First-principles data

Formula  Space group  System  Method  Remark  Substitution energy [eV]
Pt5GaBi  P4/mmm  Pb-on-Bi substitution (PbBi), 1 out of 4  DFT-PBEsol  -  0.0
SnSi5Ge6  P2  P-on-Ge substitution (PGe) (next to 3 Si and 1 Sn), 1 out of 12  DFT (r2SCAN)  doubtful  0.4
In3Ga4P4As3  R3m  Sn substituting for P (next to 4 In), 1 in 12  DFT (r2SCAN)  -  2.1
La2Pd4Ga3Si  C222  Cd-on-Ga substitution (CdGa) (4-fold site), 1 out of 9  DFT (r2SCAN)  -  0.8
Ta10Ga6N  P-31m  Cd-on-Ga substitution (CdGa), 1 out of 12  PET-OMAD-S (machine-learned potential)  -  2.0
Ca2AgO6I  R3  Pt-on-Ag substitution (PtAg), 1 out of 4  hybrid DFT (HSE06)  doubtful: it includes the strain energy of another functional's geometry  2.3
GdIr2  Fd-3m  Hf substituting for Gd, 1 in 8  DFT (r2SCAN)  -  0.6
Ti2MoGe6  C222  Ta-on-Ti substitution (TaTi), 1 out of 8  r2SCAN+SOC  doubtful: it includes the strain energy of another functional's geometry  0.7